- Nb4S3Se5 (P3m1), Cl incorporated on the Se sublattice (Cl_Se) (site 5 of 5), 1-in-15 replacement: DFT (LDA) (remark: doubtful: it includes the strain energy of another functional's geometry) substitution energy E_sub -1.11 eV
- InGaPAs (R3m), Cd substituting for Ga, 1 in 7: PET-OMAD-S (machine-learned potential) substitution energy E_sub 0.55 eV
- Si, In at a substitutional site (In_Si), 1-in-54 replacement: MACE-MPA-0 (machine-learned potential) substitution energy E_sub 1.23 eV
- GaAl2BP4 (Pmm2), Ge substituting for B, 1 in 4: PET-MAD-S 1.6 (machine-learned potential) substitution energy E_sub -0.73 eV
- Pb5Sn2S4Se3 (C2), P incorporated on the S sublattice (P_S) (site 1 of 4), 1-in-8 replacement: DFT (PBE) (remark: doubtful: it includes the strain energy of another functional's geometry) substitution energy E_sub 1.27 eV
- GeSi3 (P3m1), Al substituting for Si (next to 1 Ge and 3 Si), 1 in 27: LAK (remark: doubtful: it includes the strain energy of another functional's geometry) substitution energy E_sub 0.75 eV
- rhombohedral GaF3, Fe incorporated on the Ga sublattice (Fe_Ga), 1-in-8 replacement: DFT (PBE) substitution energy E_sub 1.78 eV
- RbAu4In2 (I4/mcm), Cs incorporated on the Rb sublattice (Cs_Rb), 1-in-4 replacement: PET-OMAD-S (machine-learned potential) substitution energy E_sub 0.13 eV
- K3LiGe4 (Pnma), Na substituting for K (16-fold site), 1 in 12: DFT (PBE) (remark: doubtful: it includes the strain energy of another functional's geometry) substitution energy E_sub 0.49 eV
- GeSi2N4 (Cc), Ga substituting for Ge, 1 in 4: DFT (PBEsol) (remark: doubtful: it includes the strain energy of another functional's geometry) substitution energy E_sub 1.00 eV
- InSbSeTe2 (R3m), As incorporated on the Te sublattice (As_Te) (6-fold site), 1-in-14 replacement: PBE+D3(BJ) substitution energy E_sub 0.78 eV
- Ga5BP6 (P3m1), C incorporated on the P sublattice (C_P) (site 3 of 6), 1-in-18 replacement: SevenNet-l3i5 (machine-learned potential) substitution energy E_sub 1.88 eV
- Nb2AsP (Imm2), Si incorporated on the P sublattice (Si_P), 1-in-9 replacement: PET-OMAD-S (machine-learned potential) substitution energy E_sub 1.31 eV
- Cd2Zn3Se3Te2 (Cm), S substituting for Se (next to 4 Zn), 1 in 9: DFT (PBEsol) substitution energy E_sub -0.04 eV
- W2MoReSe8 (Pmm2), P incorporated on the Se sublattice (P_Se) (site 1 of 4), 1-in-16 replacement: PET-OMat-S (machine-learned potential) (remark: doubtful: it includes the strain energy of another functional's geometry) substitution energy E_sub 0.83 eV
- SnSi4Ge5 (Cm), As incorporated on the Ge sublattice (As_Ge) (next to 4 Si), 1-in-15 replacement: DFT (PBE) (remark: doubtful: it includes the strain energy of another functional's geometry) substitution energy E_sub 0.64 eV
- PbCdSSe (P3m1), Bi incorporated on the Cd sublattice (Bi_Cd), 1-in-9 replacement: rev-vdW-DF2 (remark: doubtful) substitution energy E_sub 0.76 eV
- MoSeTe (P-6m2), P incorporated on the Te sublattice (P_Te), 1-in-8 replacement: rev-vdW-DF2 substitution energy E_sub 0.36 eV
- Mg2Pb3SnS6 (P3m1), Te incorporated on the S sublattice (Te_S) (site 2 of 6), 1-in-18 replacement: DFT (PBEsol) (remark: doubtful: it includes the strain energy of another functional's geometry) substitution energy E_sub 1.09 eV
- tetragonal ZrO2, Sc incorporated on the Zr sublattice (Sc_Zr), 1-in-8 replacement: PET-OMat-S (machine-learned potential) substitution energy E_sub 2.68 eV
- zinc-blende HgSe (F-43m), As substituting for Se, 1 in 16: MACE-MPA-0 (machine-learned potential) substitution energy E_sub 0.85 eV
- CsEuSi4 (Pmmm), Sn incorporated on the Si sublattice (Sn_Si) (8-fold site), 1-in-16 replacement: DFT (PBEsol) substitution energy E_sub -0.21 eV
- HfZr2TiO8 (I-4), Sb substituting for Ti, 1 in 4: DFT (r2SCAN) substitution energy E_sub 7.03 eV
- rock-salt RbI (Fm-3m), Se substituting for I, 1 in 16: MACE-MPA-0 (machine-learned potential) substitution energy E_sub 1.52 eV
- TaNbC2 (P-6m2), Mo substituting for Nb, 1 in 9: DFT (LDA) substitution energy E_sub 0.04 eV
- In5AlAs6 (P3m1), Cd incorporated on the In sublattice (Cd_In) (site 1 of 5), 1-in-15 replacement: DFT (LDA) substitution energy E_sub 0.74 eV
- Ba2CuO2Cl (R-3m), Zn substituting for Cu, 1 in 4: DFT (PBEsol) substitution energy E_sub 0.90 eV
- Sb2TeSe (P3m1), Cl incorporated on the Se sublattice (Cl_Se) (site 1 of 3), 1-in-12 replacement: r²SCAN+D4 (remark: doubtful) substitution energy E_sub 0.08 eV
- 3C-SiC (F-43m), B incorporated on the C sublattice (B_C), 1-in-27 replacement: DFT (PBEsol) substitution energy E_sub 2.30 eV
- HfSiO (P4/nmm), Se substituting for O, 1 in 8: DFT (PBEsol) substitution energy E_sub 3.88 eV
- rock-salt ZrC (Fm-3m), Bi substituting for Zr, 1 in 16: DFT (r2SCAN) substitution energy E_sub 7.82 eV
- W2S3Se (P-3m1), Br incorporated on the Se sublattice (Br_Se), 1-in-6 replacement: r²SCAN+rVV10 substitution energy E_sub 1.45 eV